Sr5Mg (R32), Zr on the Sr site (Zr_Sr) (next to 3 Mg and 9 Sr), 1 in 20; PBEsol; near-Fermi-level density of states (DOS, window half-width ≈ 0.4 eV) 1.334 states/eV per atom
In4Ga3P6As (Imm2), Sb on the P site (Sb_P) (site 6 of 6), 1 in 12; PBEsol; substitution energy 0.7 eV